{"formula": "protonolysis reaction HfCl4(g) + N2H4(g) → Hf(NH2NH)Cl3(g) + HCl(g)", "xc": "ωB97M-V//ωB97X-D3(BJ)", "Eckart tunneling correction factor for the highest transition state at 100 °C": 1, "Eckart tunneling correction factor for the highest transition state at 200 °C": 1, "Eckart tunneling correction factor for the highest transition state at 300 °C": 1, "Eckart tunneling correction factor for the highest transition state at 400 °C": 1}
{"formula": "decomposition of the SiO adsorbate to O and Si adatoms on iridium (111)", "xc": "r²SCAN+rVV10//rev-vdW-DF2", "remark": "the same calculation in rev-vdW-DF2 missed its lab check", "activation barrier relative to the adsorbed reactant [eV]": 1.47, "transition-state energy referenced to the vapor-phase reactant [eV]": -2.02}
{"formula": "InGaZnO4 in the amorphous state", "case": "O atom (bonded to 2 In and 2 Zn; 2.86 Å from the defect) at an O vacancy holding one H (charge +1; as H on metal; the missing O was bonded to 1 In, 1 Ga and 2 Zn; nearest metals Zn at 2.1 Å, Ga at 2.1 Å, In at 2.1 Å, Zn at 2.3 Å and Zn at 3.3 Å)", "xc": "LAK on r²SCAN geometries", "remark": "such values missed their lab check; a learned potential made the glass; the sign means little, as η is near 1", "¹⁷O quadrupolar coupling constant C_Q [MHz]": -1.73}
{"formula": "(111) facet of NiSi, Ni/Si-terminated, with adsorbed NO", "case": "surface cell area 1.16 nm²", "xc": "RPBE//rev-vdW-DF2", "remark": "not checked against measurements; the surface itself rearranges; at best metastable in rev-vdW-DF2; the program warned about an electronic state", "average binding energy per adsorbate at 13.0 per nm², with negative meaning bound [eV]": -0.69}